BaZnSe2 (space group Pnma); r2SCAN+rVV10; average partial charge on barium by Bader partitioning: 1.45 e; average partial charge on zinc by Bader partitioning: 0.80 e; average partial charge on selenium by Bader partitioning: -1.13 e
Al4 Sc3 (space group Immm, no. 71); DFT (r2SCAN) (remark: metallic, and in good metals electrons carry most of the heat); B/G: 1.32; speed of longitudinal sound waves: 7.48 km s⁻¹; transverse speed of sound: 4.59 km s⁻¹; mean sound velocity v_m: 5.06 km s⁻¹; Θ_D: 562 K; minimum lattice thermal conductivity: 1.3 W/(m·K)
Al1 Ca6 Mg3 (space group P2_1/m, no. 11); DFT (r2SCAN); mean Ca Bader volume: 19.1 Å3; mean Mg Bader volume: 49.8 Å3; mean Al Bader volume: 57.2 Å3
C24H38Si2 (space group P-1, no. 2); r2SCAN+rVV10; EFG tensor eigenvalue V_zz for Si: 2.72 ×10²¹ V/m²; asymmetry parameter of the electric field gradient at Si: 0.39
Ni3 Sc1 Zn9 (space group C2/m, no. 12); DFT (r2SCAN); mean Sc Bader volume: 11.8 Å3; mean Ni Bader volume: 13.3 Å3; mean Zn Bader volume: 14.0 Å3
Ba3In11 (space group Immm); DFT (r2SCAN); stiffness coefficient c44: 13.0 GPa; stiffness coefficient c55: 22.8 GPa; stiffness coefficient c66: 21.5 GPa
Bi3 Cr4 O12 Y1 (space group Pm, no. 6); r2SCAN+U; largest sphere-integrated spin magnetic moment: 2.40 μ_B; mean spin-splitting energy over the uppermost 1 eV of the occupied bands: 0.034 eV; average spin splitting in the lowest 1 eV of unoccupied states: 0.019 eV; stabilization energy of the best altermagnetic state over the best competing magnetic state: 2.4 meV per magnetic atom
Ni4Sb3Te5 (space group R3); DFT (r2SCAN); stiffness coefficient c15: -0.8 GPa
F12 Rb1 Tl4 (space group Im-3m, no. 229); DFT (r2SCAN); ε_2^inter(0.5 eV): 0.00; ε_2^inter(0.75 eV): 0.02; ε_2^inter(1 eV): 0.07; ε_2^inter(1.25 eV): 0.07; ε_2^inter(1.5 eV): 0.05; ε_2^inter(2 eV): 0.02
Y3Sc3In2 (space group Pmmm); DFT (r2SCAN); enthalpy of formation: -0.3 eV atom⁻¹
Cu1 F6 Rb2 (space group I4/mmm, no. 139); DFT (r2SCAN); enthalpy of formation: -2.2 eV atom⁻¹
Ir3 Pt3 Ti2 (space group Pmmm, no. 47); DFT (r2SCAN); ε_1 at 633 nm: 22; imaginary part of the dielectric constant at a wavelength of 633 nm: 47
O7 P2 Sb1 (space group P2_1/c, no. 14); DFT (r2SCAN); antimony 5s occupation number per atom: 1.2; antimony 5s band centre (filled states only, valence band top at zero): -7.00 eV; antimony 5p occupation number per atom: 1.2; antimony 5p band centre (filled states only, valence band top at zero): -6.37 eV; phosphorus 3p occupation number per atom: 1.1; phosphorus 3p band centre (filled states only, valence band top at zero): -6.29 eV
Ag1 At1 Mn1 O6 (space group P312, no. 149); DFT (r2SCAN); Mn spin moment magnitude (with SOC): 2.43 μ_B; net spin moment μ_S from a spin-orbit calculation: 2.94 μB per formula unit
O6 Rb2 Rh1 Tl2 (space group C2/m, no. 12); DFT (r2SCAN); atomic volume: 17 A^3/atom
Er1 F6 Rb2 Tl1 (space group P2_1/c, no. 14); hybrid DFT (HSE06) (remark: 4f levels left out); theoretical E_gap: 6.4 eV